Calculated properties

According to r2SCAN+rVV10, Y2MoO7 (Immm) has a maximum atomic magnetic moment μ_max of 0.20 Bohr magnetons, a magnetisation μ0M of 0.00 T and a magnetic energy difference ΔE = E_other − EFM (lowest-energy other order) of -12 meV per magnetic atom.